| formula | system | method | remark | result |
|---|---|---|---|---|
| single Ti adatom on free-standing pristine monolayer 1H-MoS2 under 6% biaxial tensile strain | at the transition state for passing through | r²SCAN+rVV10 | the highest hop lies on one face, not in the crossing | absolute out-of-plane displacement from the sheet mid-plane 2.60 angstrom; Hirshfeld spin moment of Ti 1.48 μB; d_min(Ti–Mo) 2.70 angstrom |
| single Cd atom on freestanding pristine monolayer GaS | where it lands | r²SCAN+rVV10 | this method missed its lab check | absolute out-of-plane displacement from the sheet mid-plane 5.41 angstrom |
| single Na adatom on free-standing pristine monolayer 1H-WSe2 under 6% biaxial tensile strain | where it lands | r²SCAN+rVV10 | this method missed its lab check | absolute out-of-plane displacement from the sheet mid-plane 3.60 angstrom |
| one F atom on freestanding O-doped porous graphene (one C₆ ring removed, O substituting for the 6 rim atoms) | where it lands | r²SCAN+rVV10 | - | distance from the centre plane of the sheet 1.71 angstrom; net Bader charge of fluorine -0.61 e; site-projected magnetic moment of F inside its PAW sphere 0.04 μB; minimum interatomic distance d_min between guest fluorine and the sheet's carbon 1.45 angstrom; maximum displacement magnitude u_max among sheet atoms 0.39 angstrom; magnetic moment from the integrated net spin density 1 μB |
| lone gallium atom on a free-standing one-layer 1T-HfSe2 membrane with two Se vacancies, one in each face and as near each other as possible | where it lands | r²SCAN+rVV10 | this method missed its lab check | absolute out-of-plane displacement from the sheet mid-plane 1.55 angstrom |
| one Sc atom on free-standing monolayer 1T-PtS2 with two S vacancies, one in each face and as close as they can be | at its deepest site | r²SCAN+rVV10 | a lower state that displaces an atom of the sheet isn't counted | absolute out-of-plane displacement from the sheet mid-plane 1.42 angstrom; net Bader charge of Sc 1.76 e; Hirshfeld spin moment of Sc 0.00 μB; spin moment of the whole cell (N↑ − N↓) 1 μB; d_min(Sc–Pt) 2.35 angstrom; d_min(Sc–S) 2.49 angstrom |
| one rhenium atom on free-standing monolayer 1H-MoSe2 with a vacancy of one molybdenum and all its six selenium neighbours | at the transition state for passing through | r²SCAN+rVV10 | - | absolute out-of-plane displacement from the sheet mid-plane 0.00 angstrom; net Bader charge of Re 0.10 e; Hirshfeld spin moment of Re 0.06 μB; spin moment of the whole cell (N↑ − N↓) 1 μB; d_min(Re–Mo) 2.38 angstrom; d_min(Re–Se) 2.46 angstrom |
| one H atom on free-standing graphene with a single C vacancy whose 3 rim atoms are replaced by N | where it lands | r²SCAN+rVV10 | - | distance from the centre plane of the sheet 0.00 angstrom; net Bader charge of hydrogen 0.62 e; site-projected magnetic moment of H inside its PAW sphere 0.00 μB; minimum interatomic distance d_min between guest hydrogen and the sheet's nitrogen 1.06 angstrom; maximum displacement magnitude u_max among sheet atoms 0.19 angstrom; magnetic moment from the integrated net spin density 0.00 μB |